formula; space group; system; method; remark; result
ruthenium monoaluminide; #221; bound Ar–vacancy pair, with the vacancy on the Ru site,, Ar coordinated by 8 Al and 6 Ru; r2SCAN meta-GGA; "not checked against measurements; the small cell strains the interstitial, raising its energy"; "binding energy of interstitial argon to the vacancy excluding ZPE (positive for attraction) 5.96 eV; binding energy Eb between the vacancy and the Ar interstitial (zero-point vibrations included, positive if binding is favourable) 5.98 eV"
Al3Sc; Pm-3m; Ar trapped at a vacancy of Sc, Ar next to 12 Al; PBEsol on rescaled r2SCAN geometries; "not checked against measurements; the small cell strains the interstitial, raising its energy"; "binding energy of interstitial argon to the vacancy excluding ZPE (positive for attraction) 4.44 eV; energy released when the vacancy captures an interstitial Ar atom (positive if exothermic, with r²SCAN zero-point correction) 4.43 eV"
titanium(III) nitride; #225; bound Ar–vacancy pair, with the vacancy on the Ti site,, Ar coordinated by 6 N and 12 Ti; RPBE on rescaled r2SCAN geometries; "not checked against measurements; the small cell strains the interstitial, raising its energy"; "binding energy of interstitial argon to the vacancy excluding ZPE (positive for attraction) 5.84 eV; energy released when the vacancy captures an interstitial Ar atom (positive if exothermic, with r²SCAN zero-point correction) 5.83 eV"
copper dialuminide; #140; bound Ar–vacancy pair, with the vacancy on the Al site,, Ar coordinated by 11 Al and 4 Cu; RPBE on rescaled r2SCAN geometries; "not checked against measurements; the small cell strains the interstitial, raising its energy"; "binding energy of interstitial argon to the vacancy excluding ZPE (positive for attraction) 2.39 eV; energy released when the vacancy captures an interstitial Ar atom (positive if exothermic, with r²SCAN zero-point correction) 2.38 eV"
nickel monoaluminide; #221; bound Ar–vacancy pair, with the vacancy on the Al site,, Ar coordinated by 8 Ni and 6 Al; r2SCAN meta-GGA; "not checked against measurements; the small cell strains the interstitial, raising its energy; the lone vacancy reconstructs, with one Ni atom moved from its own site to a site of Al"; "binding energy of interstitial argon to the vacancy excluding ZPE (positive for attraction) 5.54 eV; binding energy Eb between the vacancy and the Ar interstitial (zero-point vibrations included, positive if binding is favourable) 5.56 eV"